Calculated properties

Rh$_4$Ni (001) (I4/mmm), 18.2 Å film by HSE12s (remark: doubtful: it includes the strain energy of another functional's geometry) → E$_{surf}$ 2.80 J/m²
hexagonal close-packed Al (10-11), 6.5 Å film by r²SCAN+D3(BJ)-ATM → E$_{surf}$ 1.10 J/m²; vs observed: Al (Fm-3m): mean surface energy 1.08 J/m² (solid at melting point)
CoPt (001) (P4/nmm), 21.7 Å film by LDA (remark: doubtful: it includes the strain energy of another functional's geometry) → E$_{surf}$ 2.41 J/m²
cubic CdSe (110) (F-43m), 6.5 Å film by PBEsol → E$_{surf}$ 0.37 J/m²